Calculated properties

## Bi2Sr3O (Cmcm, No. 63)
HSE06 with spin-orbit coupling results
spin–orbit lowering of the HSE06 gap Eg: 0.00 eV

## B5C6N5 (P-6m2, No. 187)
HSE06 with spin-orbit coupling results
spin–orbit lowering of the HSE06 gap Eg: 0.00 eV